Calculated properties

Ni₇AgIn₄ (Imm2, No. 44), P = 10 GPa | MACE-MPA-0 (machine-learned potential) | volume 13.8 Å³ per atom